{"formula": "SnGeSiS6", "sg": "P-1", "xc": "r2SCAN+rVV10", "volume per atom [Å3/atom]": 22.9}
{"formula": "Cr4Sb2P3", "sg": "Pmn21", "xc": "r2SCAN+rVV10", "volume per atom [Å3/atom]": 17.0}
{"formula": "GaNiYS4", "sg": "P4_122", "xc": "r2SCAN+rVV10", "volume per atom [Å3/atom]": 20.0}
{"formula": "LaFeCoP2", "sg": "I-4m2", "xc": "GGA-PBEsol", "volume per atom [Å3/atom]": 15.3}